Simulation summary

| Formula | Space group | System | Theory | Remark | Result |
|---|---|---|---|---|---|
| barium metasilicate (BaSiO3) | R-3m | C incorporated on the O sublattice, 9e site (0.5, 0, 0) | r2SCAN with HSE06 band edges | further charges may be stable | transition level above valence band (+4/+2) 1.71 eV; transition level below conduction band (+4/+2) 3.60 eV; transition level above valence band (+2/0) 2.20 eV; transition level below conduction band (+2/0) 3.11 eV; transition level above valence band (0/-1) 2.90 eV; transition level below conduction band (0/-1) 2.41 eV |
| Al2GeSe | I-42d | Ho incorporated on the Al sublattice | r2SCAN with HSE06 band edges | 4f levels left out | transition level above valence band (+2/+1) 0.36 eV; transition level below conduction band (+2/+1) 1.45 eV; transition level above valence band (+1/0) 0.37 eV; transition level below conduction band (+1/0) 1.44 eV |
| Bi2O2S | I4/mmm | S vacancy | DFT-HSE06 | further charges may be stable; By its imaginary polar vibration the perfect crystal would distort at 0 K, and these numbers are for the undistorted form | transition level above valence band (+2/+1) 1.55 eV; transition level below conduction band (+2/+1) 0.00 eV; transition level above valence band (+1/0) 1.55 eV; transition level below conduction band (+1/0) 0.00 eV |
| PbTi2O6 | C2/m | Tb on Pb's site | DFT-HSE06 | further charges may be stable; 4f levels left out | transition level above valence band (+2/-1) 0.72 eV; transition level below conduction band (+2/-1) 1.50 eV |
| Ca4Al2Si2O11 | C2 | Li incorporated on the Ca sublattice, Wyckoff site 2a, x = 0, y = 0, z = 0 | DFT-HSE06 | further charges may be stable | transition level above valence band (0/-1) 0.81 eV; transition level below conduction band (0/-1) 5.76 eV |
| wurtzite AlN | P63mc | Mg on Al's site next to Mg on Al's site | DFT-r2SCAN | - | transition level above valence band (+1/0) -0.22 eV; transition level above valence band (0/-1) 0.20 eV; transition level above valence band (-1/-2) 1.14 eV |
| LaCO | C2/m | N incorporated on the O sublattice | DFT-HSE06 | - | transition level above valence band (+3/-1) 2.52 eV; transition level below conduction band (+3/-1) 1.90 eV |
| AgInTeSe | Cc | Sr on Ag's site | DFT-HSE06 | - | transition level above valence band (+1/0) 0.91 eV; transition level below conduction band (+1/0) 0.01 eV |
| cubic diindium trioxide | - | Ge incorporated on the In sublattice paired with N incorporated on the O sublattice | DFT-HSE06 | - | transition level above valence band (+3/0) 1.58 eV; transition level below conduction band (+3/0) 1.03 eV |
| hafnium zirconate (HfZrO4) | Pc | W incorporated on the Hf sublattice paired with Y incorporated on the Zr sublattice, ordered alloy | PBE0 | some electrons of W_Hf–Y_Zr(-4) may be the host's own | transition level above valence band (-3/-4) 5.57 eV |
| Ba2YHO3 | P4/nmm | O vacancy, site 2c at 0.25 0.25 0.92 | DD-RSH-CAM | - | transition level above valence band (-1/-2) 5.35 eV; transition level below conduction band (-1/-2) 0.45 eV |
| BN | F-43m | C on B's site next to interstitial H | DFT-r2SCAN | - | transition level above valence band (+2/+1) 0.83 eV; transition level above valence band (+1/0) 2.09 eV; transition level above valence band (0/-2) 4.97 eV |
| La2W2O9 | P-1 | C on O's site, site 2i at 0.49 0.15 0.72 | DFT-HSE06 | further charges may be stable | transition level above valence band (+4/+2) 2.77 eV; transition level below conduction band (+4/+2) 1.72 eV; transition level above valence band (+2/0) 3.16 eV; transition level below conduction band (+2/0) 1.33 eV; transition level above valence band (0/-2) 3.43 eV; transition level below conduction band (0/-2) 1.06 eV |
| defect spinel Zn2Ti3O8 | - | F incorporated on the O sublattice, 24e site (0.11, 0.14, 0.39) | r2SCAN with HSE06 band edges | further charges may be stable | transition level above valence band (+1/0) 3.87 eV; transition level below conduction band (+1/0) 0.55 eV |
| Sr2Zn2O2SeS | P3m1 | N on O's site, site 1c at 2/3 1/3 0.43 | r2SCAN with HSE06 band edges | - | transition level above valence band (+1/0) 0.27 eV; transition level below conduction band (+1/0) 2.83 eV; transition level above valence band (0/-1) 1.69 eV; transition level below conduction band (0/-1) 1.41 eV |
| defect chalcopyrite zinc aluminum selenide | - | native Se interstitial | r2SCAN with HSE06 band edges | - | transition level above valence band (+2/+1) 0.88 eV; transition level below conduction band (+2/+1) 2.42 eV; transition level above valence band (+1/0) 0.90 eV; transition level below conduction band (+1/0) 2.40 eV; transition level above valence band (0/-2) 2.89 eV; transition level below conduction band (0/-2) 0.41 eV |